Simulation summary

Compound, Space group, System, Method, Lowest ω_opt(Γ) (< 0 if imaginary) [1/cm]
O2 Ti3 V1 Zr2, #44, under uniaxial strain of -3.6% in the [010] direction, r2SCAN meta-GGA, 150.2